Formula, System, Functional, Remark, ⁷¹Ga quadrupolar coupling constant C_Q [MHz]
melt-quenched amorphous InGaZnO4 (quench rate 270 K/ps), "Ga atom (bonded to 5 O at 1.83 to 2.17 Å), melt-quench model no. 1, without defects", r2SCAN with semicore states, such values missed their lab check; a learned potential made the glass, -17.7